1. orthorhombic TiTaAl4 [Amm2], (010) face, slab thickness = 5.8 Å: DFT-PBE D(E) averaged from about 0.2 eV below to about 0.2 eV above EF 0.622 states/eV per atom
2. hexagonal AlB2 [P6/mmm], (10-11) face, slab thickness = 12.2 Å: DFT-PBE D(E) averaged from about 0.2 eV below to about 0.2 eV above EF 0.109 states/eV per atom
3. rhombohedral Sb [R-3m], (0001) face, slab thickness = 14.7 Å: PBE+SOC (remark: doubtful) D(E) averaged from about 0.2 eV below to about 0.2 eV above EF 0.120 states/eV per atom
4. PtTe2, (10-10) film, about 14 Å thick, with S for the outermost Te: DFT (LDA) (remark: doubtful) D(E) averaged from about 0.2 eV below to about 0.2 eV above EF 0.494 states/eV per atom
5. orthorhombic ordered RhSi0.5Ge0.5 [Pmc2_1], (010) face, slab thickness = 12.9 Å: DFT-PBE D(E) averaged from about 0.2 eV below to about 0.2 eV above EF 0.340 states/eV per atom
6. NbTa2O6 [P-3m1], (10-10) surface, 12.6 Å film: DFT-r2SCAN D(E) averaged from about 0.2 eV below to about 0.2 eV above EF 0.274 states/eV per atom
7. orthorhombic MnCoPd2 [Pmmm], (110) face, slab thickness = 8.9 Å: DFT-PBE D(E) averaged from about 0.2 eV below to about 0.2 eV above EF 0.995 states/eV per atom, spin polarization P close to the Fermi level -65.67 %, largest local magnetic moment (spin contribution) 3.966 Bohr magnetons
8. trigonal PdTeSe [P3m1], (11-20) face, slab thickness = 7.9 Å: DFT-PBE D(E) averaged from about 0.2 eV below to about 0.2 eV above EF 0.517 states/eV per atom
9. TiP-type HfAs [P63/mmc], (11-20) surface, 7.5 Å film: DFT-r2SCAN D(E) averaged from about 0.2 eV below to about 0.2 eV above EF 0.507 states/eV per atom
10. tetragonal SrFe2As2 [I4/mmm], (101) face, slab thickness = 7.5 Å: DFT-r2SCAN (remark: doubtful) D(E) averaged from about 0.2 eV below to about 0.2 eV above EF 0.780 states/eV per atom
11. tetragonal MoNi [P4/nmm], (100) face, slab thickness = 11.0 Å: DFT-PBEsol D(E) averaged from about 0.2 eV below to about 0.2 eV above EF 0.989 states/eV per atom
12. 2H-TaS2, isolated sheet, 5 layers thick: DFT (LDA) D(E) averaged from about 0.2 eV below to about 0.2 eV above EF 0.755 states/eV per atom
13. CoPtSi2, thin film exposing the (010) face, around 12 Å in thickness, indices relative to the ordered structure's axes, outermost Pt exchanged for Ni: DFT-r2SCAN D(E) averaged from about 0.2 eV below to about 0.2 eV above EF 0.284 states/eV per atom
14. trigonal IrPtAl3 [P3m1], (11-20) face, slab thickness = 4.2 Å: DFT-PBE D(E) averaged from about 0.2 eV below to about 0.2 eV above EF 0.741 states/eV per atom
15. eta-AuSn4 [Ccce]: DFT-r2SCAN D(E) averaged from about 0.2 eV below to about 0.2 eV above EF 0.383 states/eV per atom
16. rhombohedral PtCu4 [R-3m], (10-11) face, slab thickness = 9.0 Å: DFT (LDA) D(E) averaged from about 0.2 eV below to about 0.2 eV above EF 0.415 states/eV per atom
17. monoclinic VWSi4 [C2/m], (100) face, slab thickness = 7.9 Å: DFT-PBE D(E) averaged from about 0.2 eV below to about 0.2 eV above EF 0.770 states/eV per atom
18. WSi2, thin film exposing the (110) face, approximately 9 Å thick, with Nb on the outermost W sites: DFT (LDA) D(E) averaged from about 0.2 eV below to about 0.2 eV above EF 0.591 states/eV per atom
19. MnPdGe, thin film exposing the (10-10) face, approximately 10 Å thick, with Pt on the outermost Pd sites: RPBE D(E) averaged from about 0.2 eV below to about 0.2 eV above EF 0.451 states/eV per atom, spin polarization P close to the Fermi level -29.20 %, largest local magnetic moment (spin contribution) 3.622 Bohr magnetons
20. Co, thin film exposing the (0001) face, approximately 12 Å thick, with Pd on the outermost Co sites: PW91 D(E) averaged from about 0.2 eV below to about 0.2 eV above EF 0.905 states/eV per atom, spin polarization P close to the Fermi level -57.54 %, largest local magnetic moment (spin contribution) 1.710 Bohr magnetons
21. orthorhombic PtIrGeSi [Pmn2_1]: DFT-PBEsol D(E) averaged from about 0.2 eV below to about 0.2 eV above EF 0.142 states/eV per atom
22. β-WB: DFT-PBE D(E) averaged from about 0.2 eV below to about 0.2 eV above EF 0.410 states/eV per atom, mean Fermi velocity ⟨vF⟩ 6.559 10⁵ m/s
23. pyrite-type PdSe2, (100) face, slab thickness = 9.3 Å: DFT-PBE D(E) averaged from about 0.2 eV below to about 0.2 eV above EF 0.408 states/eV per atom
24. Fe3Ge2 [P-6m2], (11-20) surface, 5.9 Å film: DFT-PBEsol D(E) averaged from about 0.2 eV below to about 0.2 eV above EF 0.988 states/eV per atom, spin polarization P close to the Fermi level -28.02 %, largest local magnetic moment (spin contribution) 2.070 Bohr magnetons